DFT results

formula  system  functional  remark  migration energy for long-range transport measured from the global-minimum site, charge state +2 [eV]
oxygen vacancy in amorphous In–Ga–Zn–O (In:Ga:Zn = 5:1:3)  independent structural model 2 with 168 atoms  DD-PBE0  a learned potential made the glass; not checked against measurements; corrected for the glass's own relaxation  1.56